First-principles data

At the MS1 level, the neutral Se vacancy (site 1 of 3) in Pb6Se5Te (space group Pmmm) (vs. pure elements, 24 atoms/cell) (remark: doubtful: it includes the strain energy of another functional's geometry) shows an E_f of 2.32 eV.

According to PET-OMAD-S (machine-learned potential), Ca2Zn3(100) surface (space group Immm) (film 4.4 angstroms in thickness) has a surface formation energy of 0.78 J/m².

At the MACE-MPA-0 (machine-learned potential) level, CrWOs6 (space group P-3m1) shows a c44 of 187.1 GPa, a max. Γ phonon freq. (computed cell) of 224.9 cm⁻¹, a VRH Poisson's ratio of 0.264, a polycrystalline longitudinal sound velocity of 5.799 km s⁻¹, a speed of sound (shear waves, polycrystal) of 3.286 km s⁻¹ and a Debye temperature from elastic constants of 448.8 K.

According to GGA-PBEsol, In3Al2P4As(010) surface (space group Imm2) (film 4.1 angstroms in thickness) has an average nearest-neighbor distance ⟨dNN⟩ of 2.402 Å, a film thickness t from the outermost nuclear positions of 3.708 Å and a minimum distance between any two atoms of 2.294 Å.

At the HSE06 hybrid DFT level, a substitutional As impurity at the S site (site 1 of 2) in Pb5S3Se2 (space group Fmmm) (1 of 9 replaced) (remark: doubtful) shows a calculated widest band gap in the vicinity of the Fermi level of 0.447 eV.

At the HSE06 hybrid DFT level, BaRhCu2 (space group R-3m) (remark: doubtful: it includes the strain energy of another functional's geometry) shows a ΔHf of -0.12 eV/atom.

According to TASK, TiTaMoRh (space group F-43m) has a DOS within ~0.4 eV of EF of 0.454 states/eV per atom.

At the HSE03 level, LaNiCu11 (space group P-1) shows a DOS within ~0.4 eV of EF of 0.283 states/eV per atom.

According to HSE06 hybrid DFT, V4SnC2Se(11-20) surface (space group P-6m2) (film 7.7 angstroms in thickness) has a calculated VBM–CBM gap of 0.00 eV.

At the DFT-LDA level, Sc substituting for Hf (6-fold site) in Hf2Rh (space group Fd-3m) (1 in 16) shows a DOS within ~0.4 eV of EF of 0.941 states/eV per atom.

At the GGA-PBEsol level, ScCoGe (space group P-62m) shows a lowest ω_opt(Γ) (< 0 if imaginary) of 86.31 cm⁻¹.

According to HSE06 hybrid DFT, BaScAgSe3 (space group P21/m) has a mean separation ⟨d⟩ between silver and its 6 closest neighbors of 2.749 Å.

According to MACE-MPA-0 (machine-learned potential), LaNiN (space group P42/mmc) has a c44 of 26.54 GPa and a VRH Poisson's ratio of 0.346.

At the vdW-DF-cx level, the (10-10) surface of Ti6CoS2 (space group P-62m) (11.6 Å film) shows a total magnetic moment per atom of 0.11 μB per atom.

According to r2SCAN meta-GGA, Zr2N(001) surface (space group I41/amd) (film 7.1 angstroms in thickness) has a DOS within ~0.2 eV of EF of 0.464 states/eV per atom.

At the r2SCAN+rVV10 level, NiCu3(100) surface (space group I4/mmm) (film 3.6 angstroms in thickness) (remark: doubtful: it includes the strain energy of another functional's geometry) shows a surface formation energy of 2.25 J/m².

At the r2SCAN meta-GGA level, Mg2ZnO3(100) surface (space group Cmc21) (film 14.7 angstroms in thickness) shows an EA of 2.54 eV.

According to HSE03, the neutral Si vacancy in Sc4Si3 (space group I-43d) (periodic cell with 28 atoms) has a DOS within ~0.4 eV of EF of 0.578 states/eV per atom.

At the HSE06 hybrid DFT level, FePt4(110) surface (space group I4/m) (film 4.3 angstroms in thickness) (remark: doubtful: it includes the strain energy of another functional's geometry) shows a surface formation energy of 2.26 J/m².

According to GW (G0W0 from r2SCAN), a sheet of GaSeF (space group Pnnm) (2 layers) has a calculated min. direct gap of 5.100 eV.

At the DFT-LDA level, an isolated sheet of NbMo2S2Se4 (space group Cm) (thickness 1 layer) shows a DOS within ~0.2 eV of EF of 0.462 states/eV per atom.

According to SevenNet-0 (machine-learned potential), a substitutional Pt impurity at the Rh site in ScMnRh2 (space group P4/mmm) (1 of 16 replaced) has a substitution energy of -0.29 eV.

According to r2SCAN meta-GGA, SrPb2Te3(10-10) surface (space group P-3m1) (film 11.9 angstroms in thickness) has a calculated VBM–CBM gap of 0.93 eV.

At the TM level, a substitutional Mo impurity at the Zr site in MnFeZrSi2 (space group I-4m2) (1 of 5 replaced) (remark: doubtful: it includes the strain energy of another functional's geometry) shows a substitution energy of 2.70 eV.